Computed values

crystal & system & theory & remark & result \\
\hline
hcp Ru (101̄2)[12̄10] symmetric tilt grain boundary containing Nb & substituting for Ru 3.4 Å from the boundary plane, one solute atom per 0.69 nm² & DFT (r2SCAN) & this method missed its lab check & energy of the segregated solute minus that of the solute on a substitutional site in bulk Ru -0.16 eV \\
W at the coincidence interface of Ru(0001) with N-terminated TiN(111) & substituting on the most compressed Ru site, one solute atom per 1.01 nm², matched at 16:13 surface cells, rotated by 13.9°, TiN strained by 0.3% and 0.3% & DFT (r2SCAN) & not checked against measurements; an idealized interface, with no sites tried inside the TiN & energy of the segregated solute minus that of the solute on a substitutional site in bulk Ru -0.87 eV \\
W at the coincidence-site interface formed by Ru(0001) and WC-structure TaN(0001) with N termination & one solute atom per 1.01 nm², matched at 16:13 surface cells, rotated by 13.9°, TaN strained by 2.2% and 2.2% & DFT (r2SCAN) & not checked against measurements; an idealized interface, with no sites tried inside the TaN & E_seg at the most favorable segregation site, relative to a substitutional site in bulk Ru (negative if bound) -0.70 eV \\